Calculated properties

With r2SCAN+rVV10, we obtain for MgBr2(0001)/SnO(001) a work of separation W_sep of 0.170 J m⁻², a minimum interfacial distance of 3.95 Å and a dipole potential step across the interface of -0.121 eV.
Calculations on I4/mmm SnF4(001) on Pnma GaO2H(100) with r2SCAN+rVV10 yield a work of separation W_sep of 0.201 J m⁻², a minimum interfacial distance of 2.27 Å and a dipole potential step across the interface of 0.192 eV.
With r2SCAN+rVV10, we obtain for BaPd(010)/HfN(100) a work of separation W_sep of 0.751 J m⁻², a minimum interfacial distance of 3.06 Å and a contact potential difference of 0.0478 eV.
With r2SCAN+rVV10, we obtain for rhombohedral LaAlO3(10-14)/AlP(110) a work of separation W_sep of 2.08 J m⁻², a minimum interfacial distance of 1.79 Å and a dipole potential step across the interface of -2.10 eV.
With r2SCAN+rVV10, we obtain for RuAl(100)/BaSnO3(100) (remark: this method failed a lab check: work of separation) a work of separation W_sep of 3.23 J m⁻².
With r2SCAN+rVV10, we obtain for Al(100)/PbI2(0001) (remark: this method failed a lab check: work of separation) a work of separation W_sep of 0.241 J m⁻².
Calculations on CuPd(110) bonded to Y2SiO5(−111) (X2 oxyorthosilicate structure) with r2SCAN+rVV10 (remark: this method failed a lab check: a work of adhesion's change between two substrates) yield a work of separation W_sep of 1.17 J m⁻², an adhesion work (no more than twice the surface energy of the metal) of 1.17 J m⁻² and a contact angle (CA) of 113 degrees.
With r2SCAN+rVV10, we obtain for Ag2SeO4(011)/CuInSe2(110) a work of separation W_sep of 0.849 J m⁻², a minimum interfacial distance of 2.21 Å and a dipole potential step across the interface of 0.179 eV.